Calculated properties

Ir<sub>4</sub>HgGa<sub>3</sub> in P4/mmm; PBEsol; formation energy -0.14 eV/atom